Crystal & System & Theory & Remark & Barrier height from the separately adsorbed reactants [eV] \\
\hline
reaction Ru(CH2CHCHCH2)(PhEt)* + O* → Ru(cyclo[C(CHCH3)CHCHCHCHCH])(CH2CHCHCH2)* + OH* on Ru(0001) & PhEt: ethylbenzene & optB88-vdW//rev-vdW-DF2 & the same calculation in rev-vdW-DF2 missed its lab check; the barrier may be too low, as DFT didn't follow the whole path & 1.53 \\
the reaction CH2CHCH2* + O* → CH2CHCH* + OH* on Co(0001) & - & optB88-vdW//rev-vdW-DF2 & the same calculation in rev-vdW-DF2 missed its lab check & 1.19 \\
surface reaction HCOOH(ads) + O(ads) → HCOO(ads) + OH(ads) on Mo(111) & - & optB88-vdW//rev-vdW-DF2 & the same calculation in rev-vdW-DF2 missed its lab check & 0.02 \\
NbBr* + H* → Nb* + HBr* on NbSi2 (10-12), Si-terminated surface & - & optB88-vdW//rev-vdW-DF2 & the same calculation in rev-vdW-DF2 missed its lab check; only an estimate, as no saddle converged & 2.50 \\
reaction Rh(hfac)(CO)2* + O* → Rh(CO)2* + CF3C(O)2CHC(CF3)O* on Rh(111) & hfac: hexafluoroacetylacetonate & optB88-vdW//rev-vdW-DF2 & the same calculation in rev-vdW-DF2 missed its lab check; the saddle is only one stage's, and another may be higher; DFT didn't follow the whole path & 1.33 \\
surface reaction IrF2(ads) + H(ads) → IrF(ads) + HF(ads) on Ir(211) & - & rev-vdW-DF2 & this method missed its lab check & 0.66 \\
surface reaction MoBr4(ads) + SiH3(ads) → MoBr3(ads) + SiH3Br(ads) on Si-terminated tetragonal MoSi2(112) & - & rev-vdW-DF2 & this method missed its lab check; only an estimate, as no saddle converged & 0.38 \\
the reaction Al(CH3)2* + TiF4* → Al(CH3)2F* + TiF3* on Al-terminated γ-TiAl(110) & - & optB88-vdW//rev-vdW-DF2 & the same calculation in rev-vdW-DF2 missed its lab check & 0.45 \\
reaction Ni(EtCp)* + O* → Ni(cyclo[C(CHCH3)CHCHCHCH])* + OH* on Ni(111) & - & RPBE//rev-vdW-DF2 & the barrier may be too low, as DFT didn't follow the whole path; the top lies below the separated reactants or products & 0.94 \\
Ta(NH)Br4(a) + H(a) → Ta(NH)Br3(a) + HBr(a) on an ε-TaN(10-11) slab terminated by N atoms & - & r2SCAN+rVV10//rev-vdW-DF2 & the same calculation in rev-vdW-DF2 missed its lab check; only an estimate, as no saddle converged; the top lies below the separated reactants or products & 1.69 \\
reaction Al(CH3CH(CH2)CH3)2* + TiCpCl3* → Al(CH3CH(CH2)CH3)2Cl* + TiCpCl2* on Al-terminated Al3Ti(110) & - & optB88-vdW//rev-vdW-DF2 & the same calculation in rev-vdW-DF2 missed its lab check; the program warned about an electronic state; a lower minimum lies just before the saddle; the top lies below the separated reactants or products & -0.10 \\
TaI* + H* → Ta* + HI* on Al3Ta (110), Al-terminated surface & - & r2SCAN+rVV10//rev-vdW-DF2 & the same calculation in rev-vdW-DF2 missed its lab check; a lower minimum lies just before the saddle & 2.29 \\
surface reaction CH2CC(ads) + O(ads) → CHCC(ads) + OH(ads) on W(110) & - & rev-vdW-DF2 & this method missed its lab check & 1.70 \\
surface reaction CH2C(O)CHNCH2O(ads) + O(ads) → CH2C(O)CHNCHO(ads) + OH(ads) on Cu(111) & - & optB88-vdW//rev-vdW-DF2 & the same calculation in rev-vdW-DF2 missed its lab check & 0.88 \\
TaF* + H* → Ta* + HF* on TaSi2 (10-12), Si-terminated surface & - & r2SCAN+rVV10//rev-vdW-DF2 & the same calculation in rev-vdW-DF2 missed its lab check; only an estimate, as no saddle converged; the top lies below the separated reactants or products & 2.80 \\
the reaction NiCl2* + SiI3* → NiCl* + SiClI3* on Ni/Si-terminated NiSi(111) & - & rev-vdW-DF2 & this method missed its lab check; further bonds break past the saddle; the top lies below the separated reactants or products & 0.36 \\
the reaction Si2H6* + F* → SiH3SiH2* + HF* on Si-terminated tetragonal WSi2(112) & - & optB88-vdW//rev-vdW-DF2 & the same calculation in rev-vdW-DF2 missed its lab check & 2.02 \\